Simulation summary

With r2SCAN+SOC, we obtain for hole-type charge carriers in In7RhGeO8 (F-43m) (remark: The undoped crystal's own electrons and holes change the coefficient by 10 μV/K or more up to 10¹⁹ per cm³ at 900 K, and the second set's often at heavier doping and lower temperature too. Those values hang on the gap, and on giving electrons and holes the same relaxation time. r2SCAN usually makes a gap too narrow. HSE06 gives these bands a gap of 1.66 eV; The holes are so heavy that they may hop rather than move in bands, which the calculation assumes) a maximum power factor per unit relaxation time (PF/τ) at 300 K of 31 ×10¹⁰ W/(m K² s), a maximum power factor per unit relaxation time (PF/τ) at 600 K of 36 ×10¹⁰ W/(m K² s) and a maximum power factor per unit relaxation time (PF/τ) at 900 K of 36 ×10¹⁰ W/(m K² s).
Calculations on Sc2AsTe (R-3m) with PBEsol+SOC yield an electron-phonon coupling parameter λ_ep of 0.25, a share of the total EPC constant due to the three lowest-frequency phonon branches of 26 %, a superconducting transition temperature of 0.00 K, a superconducting critical temperature T_c (anisotropic calculation) of 0.00 K, an electronic heat capacity coefficient renormalised by electron-phonon coupling of 5.4 mJ/(K² mol of formula units) and a Fermi-level density of states g(E_F) summed over spin of 0.46 per eV per atom.
Calculations on barium zirconium borate (R-3c) with DFT (r2SCAN) yield a ν of the strongest IR band of 1232 1/cm, a highest infrared intensity among the vibrational modes of 7118 km/mol, a total IR intensity of 11291 km/mol and a highest polar LO phonon frequency of 1400 1/cm.
With r2SCAN+rVV10, we obtain for zinc tungsten oxide (C2/c) (at 300 K) a cubic anharmonic force as a percentage of the harmonic force at classical thermal displacements of 14, a percentage contribution of four-phonon processes to the scattering of heat-carrying phonons of 9 and a tunnelling contribution as a percentage of thermal conductivity of 5.
With r2SCAN+rVV10, we obtain for In2SnSe (I-42d) (at 300 K) a frequency ω at which the normalized cumulative κ_L reaches 50% of 25 1/cm and a frequency ω at which the normalized cumulative κ_L reaches 90% of 71 1/cm.
Calculations on free carriers (electrons) in 1T-hafnium(IV) selenide (P-3m1) with PBEsol on HSE06 bands+SOC (remark: The power factor isn't converged with the carriers' mesh of wavevectors) yield a phonon cutoff energy of 27 meV.
Calculations on NaNdO2 (I4_1/amd) (at 600 K) with DFT (r2SCAN) yield a median mean free path of heat-carrying phonons of 17 nm, a v_median of heat-carrying phonons of 2.9 km s⁻¹ and a median heat-carrier lifetime of 5.5 ps.
Calculations on Al3AsSe3 (Cm) with r2SCAN+rVV10 and r2SCAN yield a stiffness coefficient c46 of 6.2 GPa.